DFT results

Crystal; Symmetry; System; Method; Remark; Energy of formation [eV/atom]; experiment
potassium lead tin hydride (K2PbSnH6); P4/mmm; -; r²SCAN; -; 0.08; -
europium zinc arsenide (EuZn2As2); P-3m1; -; PBE; -; -0.68; -
indium gallium aluminum arsenide (In2GaAlAs4); Pm; -; revTPSS; doubtful: it includes the strain energy of another functional's geometry; -0.26; -
In2PAs; I-42d; -; LDA; -; -0.21; -
VCrSi2; P21; -; r²SCAN; doubtful: it includes the strain energy of another functional's geometry; -0.27; -
ScSnSe2I; I-4m2; -; r²SCAN; -; -1.03; -
vanadium chromium iridium boride (VCrIrB2); Cmcm; -; PBE; -; -0.54; -
HfSi2GeO8; Pm; -; SevenNet-l3i5 (machine-learned potential); -; -2.50; -
Pt4SSe4Te3; Cm; -; PBE+D3(BJ); -; -0.36; -
C-type lutetia; -; -; SevenNet-l3i5 (machine-learned potential); -; -3.70; formation enthalpy -1878 kJ/mol (C-type)
In3B5N8; P3m1; -; PET-OMat-S (machine-learned potential); doubtful: it includes the strain energy of another functional's geometry; 0.16; -
HfNiSi2; Pmma; -; SevenNet-l3i5 (machine-learned potential); -; -0.55; -
GaTaAs2Br2; Pm; -; PET-MAD-S 1.6+D3(BJ) (machine-learned potential); -; -0.50; -
La4Mn3FeSi4; Pmm2; -; PBEsol; -; -0.54; -
hafnium tungsten nitride (HfWN2); P-6m2; -; PBE; -; -0.78; -
indium manganese oxide (InMnO3); P63/mmc; -; PW91; -; -1.71; -
magnesium manganese tantalum oxide (Mg2MnTa2O8); C2/c; -; PBE+U; -; -3.11; -
VTa2NbO8; Pm; -; r²SCAN; doubtful: it includes the strain energy of another functional's geometry; -2.88; -
K3BaSe2Br; P4/mmm; -; PET-OMat-S (machine-learned potential); -; -1.48; -
Sn2SeTe3; -; sheet; PET-MAD-S 1.6 (machine-learned potential); -; -0.11; -
GeBi2In2Te7; P-3m1; -; rVV10; -; -0.20; -
intermetallic MgNb3; Pm-3m; -; r²SCAN; doubtful: it includes the strain energy of another functional's geometry; 0.28; -
cadmium mercury zinc telluride (CdHgZnTe3); P3m1; -; PBEsol; -; -0.30; -
HfSi3C4; P-4m2; -; MACE-MPA-0 (machine-learned potential); -; -0.10; -
Mg2SnSiO6; Cm; -; SevenNet-l3i5 (machine-learned potential); -; -2.28; -
cadmium manganese telluride (CdMnTe2); C2/m; -; MACE-MPA-0 (machine-learned potential); -; -0.23; -
tin silicide (Sn5Si9); Imm2; -; PBEsol; -; 0.13; -
Ca3TiCP2; P-6m2; -; PBE; -; -0.43; -
TiSnS3Se; P3m1; -; PET-OMAD-S (machine-learned potential); doubtful: it includes the strain energy of another functional's geometry; -0.82; -
Ca3GeS; Imma; -; r²SCAN; -; -1.27; -
InB2AlN4; P3m1; -; PW91; -; -0.54; -
GeBi2Sb2Se7; P-3m1; -; rev-vdW-DF2; -; -0.32; -